DFT results

Calculations on AlFe4Si3 (Im-3m) (spin-orbit: if heavy) with r2SCAN meta-GGA yield a r2SCAN resistivity of a square wire of width 8 nm at 300 K, including any spin-orbit correction of 16.6 μΩ·cm.